DFT results

Task: estimate the r2SCAN meta-GGA result for an O atom (bonded to 1 In and 2 Ga; 2.95 Å from the defect) at an O vacancy (charge 0; the missing O was bonded to 2 In, 1 Ga and 1 Zn; nearest metals Ga at 1.8 Å, In at 2.1 Å, In at 2.1 Å, Zn at 2.5 Å and Ga at 3.5 Å) in amorphous In-Ga-Zn-O (In:Ga:Zn = 5:1:3) (remark: not checked against measurements; a learned potential made the glass; with the core hole its sign may differ).
Answer: initial-state oxygen 1s core-electron binding energy minus its mean value in the film without defects 0.33 eV and initial-state O 1s core-level binding energy shift relative to the same atom in the defect-free structure -0.20 eV

Q: What does optB88-vdW//rev-vdW-DF2 give for the reaction RhH(PF3)4(g) → Rh(s) + 4 PF3(g) + 1/2 H2(g) (remark: this method missed its lab check, putting depositions too far uphill)?
A: The electronic contribution to the reaction energy is 1.84 eV, the Gibbs reaction energy at 200 °C, all gases at 1 bar each is -0.98 eV, the Gibbs reaction energy at 300 °C, all gases at 1 bar each is -1.51 eV and the Gibbs reaction energy at 400 °C, all gases at 1 bar each is -2.02 eV.